First-principles data

Calculations on a two-dimensional (2D) nanosheet of NbSeI2 with DFT (LDA) yield a harmonic average of the effective mass of holes over crystal directions of 1.258 mₑ.
Calculations on Zn2HfSnN4 in Pc (+1.5% uniaxial strain along [010]) with DFT-PBE yield a harmonic average of the effective mass of holes over crystal directions of 1.499 mₑ, a strain energy per atom of 1.457 meV/atom and a σ (uniaxial, tension positive) of 2.222 GPa.
With DFT-PBEsol, we obtain for Ba2ZrHfO6 in P4/mmm (remark: doubtful) a harmonic average of the effective mass of holes over crystal directions of 1.194 mₑ.
With vdW-DF-C09, we obtain for ordered Sn1.5Ge1.5N4 in R3 (remark: doubtful) a harmonic average of the effective mass of holes over crystal directions of 1.526 mₑ.
With PW91, we obtain for ordered Cd0.25Zn0.75S in P3m1 (+2% biaxial strain in the (0001) plane, other dimensions held) a harmonic average of the effective mass of holes over crystal directions of 0.453 mₑ.
With DFT (LDA), we obtain for Ga2YBN4 in Cm a harmonic average of the effective mass of holes over crystal directions of 1.402 mₑ.
Calculations on ilmenite-type CdSnO3 (+3% uniaxial strain along [0001]) with DFT (LDA) (remark: doubtful) yield a harmonic average of the effective mass of holes over crystal directions of 2.362 mₑ.
With DFT-PBE, we obtain for a two-dimensional (2D) nanosheet of PtSe2 (+2.4% uniaxial strain in its plane, at right angles to a shortest lattice vector, other dimensions held) a harmonic average of the effective mass of holes over crystal directions of 0.696 mₑ, a strain energy per atom of 4.797 meV/atom and a 2D uniaxial stress σ (positive in tension) of 1.679 N/m.
Calculations on Mg4GeSiO8 in F-43m with SCAN yield a harmonic average of the effective mass of holes over crystal directions of 2.109 mₑ.
Calculations on LaLuTa2O8 in C2 (-2.4% biaxial strain in the (100) plane) with DFT-PBE yield a harmonic average of the effective mass of holes over crystal directions of 2.443 mₑ.
Calculations on BaPO3 in P21/c (+1.5% uniaxial strain along [100]) with DFT-PBE yield a harmonic average of the effective mass of holes over crystal directions of 3.323 mₑ, a strain energy per atom of 0.343 meV/atom and a σ (uniaxial, tension positive) of 0.594 GPa.
With DFT-PBE, we obtain for HfZrSi2O8 in I-4 (+1% uniaxial strain along [001]) a harmonic average of the effective mass of holes over crystal directions of 1.506 mₑ.
With DFT (LDA), we obtain for In2AlSb3 in I-4m2 (remark: doubtful: the gap is so narrow that the bands may be inverted) a harmonic average of the effective mass of holes over crystal directions of 0.048 mₑ.
With DFT (LDA), we obtain for Ca2AsCl in P3m1 (remark: doubtful) a harmonic average of the effective mass of holes over crystal directions of 0.998 mₑ.
Calculations on a two-dimensional (2D) nanosheet of InS (+0.5% biaxial strain in its plane) with PW91 yield a harmonic average of the effective mass of holes over crystal directions of 0.565 mₑ, a strain energy per atom of 0.305 meV/atom and an avg. in-plane σ2D (tension > 0) of 0.170 N/m.
Calculations on BaPbTi2O6 in Pm with DFT-PBE yield a harmonic average of the effective mass of holes over crystal directions of 0.611 mₑ.
With PBE+D3(BJ), we obtain for SnMgO2 in P21/m (remark: doubtful) a harmonic average of the effective mass of holes over crystal directions of 1.159 mₑ.
Calculations on Ga3PAs2 in Cmc21 with DFT (r2SCAN) yield a harmonic average of the effective mass of holes over crystal directions of 0.193 mₑ.
With WC, we obtain for GaAl3PAs3 in Cm (-0.8% uniaxial strain along [010]) a harmonic average of the effective mass of holes over crystal directions of 0.221 mₑ, a strain energy per atom of 0.517 meV/atom and a σ (uniaxial, tension positive) of -0.905 GPa.
Calculations on W3MoSe8 in Imm2 (-0.5% biaxial strain in the (001) plane) with GFN1-xTB (tight binding) yield a harmonic average of the effective mass of holes over crystal directions of 1.129 mₑ.
With DFT-PBEsol, we obtain for AlScO3 in P3m1 (at 4.5 GPa) a harmonic average of the effective mass of holes over crystal directions of 1.384 mₑ.
With DFT-PBE, we obtain for MgCdZn2Te4 in Cm a harmonic average of the effective mass of holes over crystal directions of 0.214 mₑ.
With DFT-PBE, we obtain for ordered Na0.5Li0.5S in P3m1 (+1.5% biaxial strain in the (0001) plane, other dimensions held) a harmonic average of the effective mass of holes over crystal directions of 1.474 mₑ, a strain energy per atom of 2.179 meV/atom and an avg. in-plane stress (+ = tension) of 1.146 GPa.
With DFT (r2SCAN), we obtain for Sc2In2Al3N7 in R3m (-3% biaxial strain in the (0001) plane) a harmonic average of the effective mass of holes over crystal directions of 0.620 mₑ, a strain energy per atom of 34.63 meV/atom and an avg. in-plane stress (+ = tension) of -18.34 GPa.
Calculations on ordered Sn0.25Si0.75O2 in P3 with DFT (LDA) (remark: doubtful) yield a harmonic average of the effective mass of holes over crystal directions of 2.342 mₑ.
Calculations on SiGe5N8 in Pm (+1.5% biaxial strain in the (001) plane) with DFT (LDA) yield a harmonic average of the effective mass of holes over crystal directions of 1.240 mₑ.
Calculations on SnGeSi2O8 in P3 (at 6 GPa) with r2SCAN+D3(BJ) (remark: doubtful) yield a harmonic average of the effective mass of holes over crystal directions of 1.208 mₑ.
With r2SCAN+D3(BJ), we obtain for LiSbTe2 in R-3m a harmonic average of the effective mass of holes over crystal directions of 0.591 mₑ.
Calculations on Sc2InN3 in C2/m with DFT (LDA) yield a harmonic average of the effective mass of holes over crystal directions of 0.523 mₑ.
With DFT-PBEsol, we obtain for Cd6S3Se2Te in Cm (-0.5% uniaxial strain along [001]) (remark: doubtful: the differences between the cells may be largely numerical noise or rounding) a harmonic average of the effective mass of holes over crystal directions of 0.225 mₑ.
Calculations on RbOH in Cmcm (+2% biaxial strain in the (001) plane) with DFT-PBE (remark: doubtful) yield a harmonic average of the effective mass of holes over crystal directions of 2.147 mₑ.
With DFT (r2SCAN), we obtain for Cs2SnBr3I3 in R3m (+2% biaxial strain in the (11-20) plane, other dimensions held) (remark: doubtful) a harmonic average of the effective mass of holes over crystal directions of 0.881 mₑ.